Simulation summary

Au3Sb4P8IF48 (P-1, No. 2) was studied in HSE06+D3, where its density equals 3.67 g cm⁻³. Within DFT (r2SCAN), ZnBe3O4 (I-42m, No. 121) is found to have a density of 4.08 g cm⁻³ and a cohesive energy of 5.57 eV per atom. Experiment gives Ta2O5 (tantite) a density of 8.45 g/cm³ (calculated from X-ray cell). Within DFT (PBEsol), tantalum pentoxide (C2/m, No. 12) is found to have a density of 5.81 g cm⁻³ and an E_hull (compound itself excluded from the hull) of 61 meV atom⁻¹. CuInHfSe3 (Cmcm, No. 63) was studied in r2SCAN+rVV10, where its density equals 7.26 g cm⁻³, its E_hull (compound itself excluded from the hull) equals 63 meV atom⁻¹ and its cohesive energy equals 4.52 eV per atom. KNaBiS2 (P-1, No. 2) was studied in r2SCAN+rVV10, where its density equals 3.84 g cm⁻³, its E_hull (compound itself excluded from the hull) equals 103 meV atom⁻¹ and its cohesive energy equals 3.08 eV per atom. When ZrO2 (phase not stated) is measured, the density is 5.9 g/cm³ (ceramic, printed as specific gravity) and the cohesive energy is 7.573 eV per atom (heats of formation). rutile-type ZrO2 (P42/mnm) was studied in DFT (r2SCAN), where its density equals 5.30 g cm⁻³ and its cohesive energy equals 7.47 eV per atom. Within DFT (LDA), Ca2Pd6Si (R-3m) is found to have a density of 8.36 g cm⁻³, an E_hull (compound itself excluded from the hull) of -20 meV atom⁻¹ and a density of states at the Fermi level of 0.21 per eV per atom. NaCu3Hf2O6 (C2/m) was studied in optB86b-vdW, where its density equals 6.76 g cm⁻³ and its E_hull (compound itself excluded from the hull) equals 36 meV atom⁻¹. Within r2SCAN+rVV10, Cd16S15 (I-43m, No. 217) is found to have a density of 4.99 g cm⁻³, an E_hull (compound itself excluded from the hull) of 39 meV atom⁻¹ and a cohesive energy of 2.90 eV per atom. Within DFT (r2SCAN), V6Ni16Si7 (Fm-3m, No. 225) is found to have a density of 7.20 g cm⁻³, an E_hull (compound itself excluded from the hull) of -19 meV atom⁻¹, a cohesive energy of 5.15 eV per atom and a density of states at the Fermi level of 0.64 per eV per atom. Within DFT (r2SCAN), HfZr2 (Cmcm, No. 63) is found to have a density of 8.66 g cm⁻³, an E_hull (compound itself excluded from the hull) of 42 meV atom⁻¹, a cohesive energy of 5.92 eV per atom and a density of states at the Fermi level of 0.74 per eV per atom. Sc39N34 (P-3m1) was studied in DFT (r2SCAN), where its density equals 4.12 g cm⁻³, its E_hull (compound itself excluded from the hull) equals 17 meV atom⁻¹, its cohesive energy equals 6.41 eV per atom and its density of states at the Fermi level equals 0.16 per eV per atom. Sr2ThIr8PbGe6Si2 (P4/mmm, No. 123) was studied in DFT (r2SCAN), where its density equals 11.91 g cm⁻³, its E_hull (compound itself excluded from the hull) equals 61 meV atom⁻¹, its cohesive energy equals 5.77 eV per atom and its density of states at the Fermi level equals 0.32 per eV per atom. Within LAK, Sc24GeTe11S24 (Pmmm) is found to have a density of 3.55 g cm⁻³. Ta3Mo2Bi2 (P4/mmm) was studied in DFT (r2SCAN), where its density equals 12.46 g cm⁻³, its cohesive energy equals 5.71 eV per atom and its density of states at the Fermi level equals 0.424 per eV per atom. Ca4Tc5O20 (I41/a, No. 88) was studied in DFT (r2SCAN), where its density equals 3.61 g cm⁻³, its E_hull (compound itself excluded from the hull) equals 61 meV atom⁻¹, its cohesive energy equals 5.40 eV per atom and its density of states at the Fermi level equals 0.41 per eV per atom. Within r2SCAN+rVV10, Al4O2(BO4)(BO3) (Cmc21, No. 36) is found to have a density of 3.03 g cm⁻³, an E_hull (compound itself excluded from the hull) of 39 meV atom⁻¹ and a cohesive energy of 6.63 eV per atom. Within DFT (PBEsol), LaCu2In (Fm-3m, No. 225) is found to have a density of 8.14 g cm⁻³ and a density of states at the Fermi level of 0.38 per eV per atom. Cd(SH)Br (P63mc, No. 186) was studied in r2SCAN+rVV10, where its density equals 4.34 g cm⁻³, its E_hull (compound itself excluded from the hull) equals 13 meV atom⁻¹ and its cohesive energy equals 2.70 eV per atom. GaCr3O6 (I41/amd) was studied in hybrid DFT (HSE06), where its density equals 5.04 g cm⁻³ and its E_hull (compound itself excluded from the hull) equals 33 meV atom⁻¹. Within r2SCAN+rVV10, Pd43Se6 (Cmm2, No. 35) is found to have a density of 10.50 g cm⁻³, an E_hull (compound itself excluded from the hull) of 37 meV atom⁻¹, a cohesive energy of 4.30 eV per atom and a density of states at the Fermi level of 1.04 per eV per atom. LiNiTi(PO4)2 (P21/m, No. 11) was studied in r2SCAN+U, where its density equals 3.60 g cm⁻³. As measured, SiC (phase not stated) has a cohesive energy of 1230 kJ/mol (298 K, enthalpy of atomization at 25 C). As measured, SiC (α, P63mc) has a density of 3.2 g/cm³ (ceramic, sintered). Within DFT (r2SCAN), SiC (P-3m1) is found to have a density of 3.17 g cm⁻³, an E_hull (compound itself excluded from the hull) of 103 meV atom⁻¹ and a cohesive energy of 6.34 eV per atom. Within DFT (r2SCAN), In2TiO2 (C2/m, No. 12) is found to have a density of 5.70 g cm⁻³, an E_hull (compound itself excluded from the hull) of 124 meV atom⁻¹, a cohesive energy of 4.90 eV per atom and a density of states at the Fermi level of 0.37 per eV per atom.